Computed values

| formula | space group | system | theory | result |
|---|---|---|---|---|
| In3GaO6 (indium gallium oxide) | R3 | neutral vacancy on the Ga sublattice (VGa), 40-site supercell, all Δμ = 0 relative to the elemental phases | PET-OMat-S (machine-learned potential) | formation energy 9.0 eV |
| 1T-SnSSe | - | isolated sheet, 3 monolayers | HSEsol | calculated smallest direct gap 1.695 eV |
| Mg3Cd5Se2Te6 | Cm | Sb on the Te site (SbTe) (site 6 of 6), site fraction 1/18 | DFT (LDA) | substitution energy 1.6 eV |
| HfTiO4 (hafnium titanium oxide) | P2_12_12 | (010) slab, 7.6-Å-thick slab | PET-OMAD-S+D3(BJ) (machine-learned potential) | surface energy 1.8 J/m² |